DFT results

Crystal & Case & Method & Remark & Bader charge of the reacting Ga atom at the transition state [e] & Bader charge of the reacting C atom at the transition state [e] \\
\hline
amorphous InGaZnO4 with 6.9 OH per nm² & reaction Ru(dmbd)(CO)3 → RuC9H10O3* (in which its C bonds to the surface's O; Ru(dmbd)(CO)3 = tricarbonyl(2,3-dimethylbutadiene)ruthenium), 1.16 nm² cell & r2SCAN+rVV10 & one patch of a glass that a learned potential made; the slab has a lower form & 1.93 & 1.12 \\